{"compound": "Tl3Mg2F7", "space_group": "I4/mmm, tetragonal", "method": "r2SCAN", "effective mass of holes in the a–b plane [m0]": 0.99}
{"compound": "CsMnCl4", "space_group": "C2/m, monoclinic", "method": "r²SCAN+U+rVV10", "mh* (7° from a) [m0]": 4.2, "hole effective mass along b [m0]": 15, "effective hole mass along a direction tilted 7° from the normal to the a–b plane [m0]": 27}
{"compound": "WMoS4", "space_group": "Amm2", "method": "r²SCAN+rVV10", "a-axis hole mass mh,a [m0]": 0.68, "hole effective mass along b [m0]": 0.78, "c-axis hole mass mh,c [m0]": 0.88}
{"compound": "Sr2Sc2(B2O5)(BO3)2", "space_group": "P-1", "method": "r2SCAN", "mh* (15° from a) [m0]": 2.4, "hole effective mass mh* at 24° from the b* axis [m0]": 4.7, "effective hole mass along a direction tilted 7° from the normal to the a–b plane [m0]": 48}